According to ωB97M-V/SMD//B3LYP-D4, the fourth transition state in the aqueous cleavage of the Si-N bond of Si(NHSiH3)2(NH2)-NH2 (a cluster model of silicon nitride) by acid hydrolysis with H3O⁺ (3 further explicit waters, etchant at 1 mol/L, associative path; at this point: Si-N breaks) has a Si-N WBO (bond to leaving group) of 0.14, an IAO charge on the central Si atom of 1.79 e and an IAO partial charge of the leaving nitrogen atom of -0.82 e.
According to hybrid DFT (HSE06), Cr on B's site in BN (space group F-43m) (in its lowest form at each charge) (remark: not checked against measurements) has a relaxation volume in charge state -1 with the Fermi level at the valence band maximum of 11.7 Å3, a trace of the relaxation volume tensor for q = -1, EF at the CBM of 11.2 Å3, a min. slope of formation energy vs. (001) biaxial tensile strain across orientational variants of the defect, q = -1, EF = VBM of -521 meV/%, a biaxial strain coefficient of the defect formation energy ((001) plane, tensile positive), highest value over all orientations, charge state -1, Fermi energy at the valence-band edge of -432 meV/%, a strain derivative of the defect formation energy for uniaxial stress along [110] (tensile strain positive), charge state -1, EF at the VBM, minimum over defect orientations of -263 meV/% and a formation energy change per unit tensile strain under [110] uniaxial stress, highest value over orientations, q = -1, EF at the valence band maximum of -218 meV/%.
At the PBEsol ΔSCF on r²SCAN+rVV10 geometries level, an Al atom (bonded to 3 N, and to 2 Ru and Al of the surface) of intact adsorbed Al(NMe2)3 on clean RuAl(110) (adsorbate coverage of 1.00 per nm²) (remark: its lab check passed, but had no case like this) shows an Al 2p3/2 BE shift from the substrate signal of 1.58 eV.
According to ωB97M-V/SMD//B3LYP-D4 with no outer waters, [Cu(NH3)2]+ (solvent: water) (linear, spin multiplicity 1) has an IAO charge on Cu of 0.69 e, an average IAO charge per NH3 ligand of 0.16 e and a partial charge on the most positive H atom from intrinsic atomic orbital analysis of 0.345 e.
At the r²SCAN+rVV10 level, one NH3 molecule in densified form of amorphous SiO2 (min.-energy site, 1 cell, d(center–nearest atom) = 2.89 Å in pristine glass, min. contact d(H···O) = 2.24 Å) (remark: not checked against measurements; the glass is a bond-switching model) shows an incorporation energy E_inc (free-gas reference, negative means bound) of -0.61 eV and a change in zero-point energy on dissolution of 0.08 eV.
According to RPBE//rev-vdW-DF2, CH3C(CH2)NC(a) → CH2C(CH2)NC(a) + H(a) on NiSi(111)-Ni/Si (remark: not checked against measurements; the surface itself rearranges) has an energy change of the surface reaction, each species adsorbed on its own of 0.18 eV.
At the B2GP-PLYP-D3(BJ)//ωB97X-D3(BJ) level, the gas-phase dissociative ionization e⁻ + RuF → Ru⁺ + F + 2 e⁻ (remark: not checked against measurements; an atom's spin-orbit lowering may be too small) shows a 0 K thermochemical limit for the reaction of 11.42 eV.
At the r²SCAN+rVV10 level, monoclinic (P21/c) HfO2 with La on 6.25% of the cation sites and Ta on 6.25% of the cation sites (clamped to the polar phase's (001) plane at 0% biaxial strain, in its own lowest orientation, one quasi-random Hf28La2Ta2O64 cell) shows an ECN of La of 6.6, an average first-shell bond length of La of 2.346 Å, an ECN of Hf of 6.7, an average first-shell bond length of Hf of 2.128 Å, an ECN of Ta of 6.5 and an average first-shell bond length of Ta of 2.043 Å.
At the RPBE level, a Si dangling bond (backed by two Si and one O) near the interface of HfO2/nitrided SiO2 on Si(001) (0.4 Å into the Si from interface 4, the lower (001) face of Si against SiO2, total charge 0, reaction: Si• + H2 → Si-H + H) (remark: one path at one site in one model; the released atom ends up bonded, not free; more than one step, with one saddle converged; the same calculation in HSE06 missed its lab check) shows a forward barrier height of 1.15 eV.
At the r²SCAN+rVV10 level, a single W adatom on bare AlN(10-10) (remark: this method missed its lab check on metal adatoms) shows an Eb of the adatom relative to the free atom (negative = bound) of -3.281 eV.
At the r²SCAN+rVV10 level, the band of the O-H stretch of hydrogen-bonded OH bonded to two Hf (one mode per cell) at the reacting site before the step O-H* + ZnEt2 → O-ZnEt* + C2H6 on OH-covered monoclinic HfO2(-111) (2.3 terminal OH nm⁻², 2.3 bridging OH nm⁻²) (in-plane cell area of 1.3 nm²) (remark: such values missed their lab check in r2SCAN+rVV10) shows a vibrational frequency in the harmonic approximation of 3112 cm-1 and a vibrational wavenumber in the harmonic approximation with hydrogen exchanged for deuterium of 2271 cm-1.
According to ωB97M-V//ωB97X-D3(BJ), the gas-phase dissociation InMe3(PH3)⁺ → InMe2(PH3)⁺ + CH3 (remark: not checked against measurements) has an E_diss at 0 K of 0.43 eV.